First-principles data

tantalum metal (Ta) in #229, tungsten atoms randomly occupying tantalum lattice sites, defect-to-lattice-site ratio 25.0:100, frozen ions, orientationally averaged by PBEsol + Kubo-Greenwood → ρ0 7.1 uOhm cm, concentration-normalised residual resistivity of the defects 0.28 μΩ cm per % of sites
amorphous solid Mo45Si30C25, quenched from the liquid, stationary atoms by LDA + Kubo-Greenwood on PBEsol geometries (remark: the same calculation in r2SCAN missed its lab check on glasses; some light atoms bonded to each other; a learned potential made the glass) → ρ_res 206 uOhm cm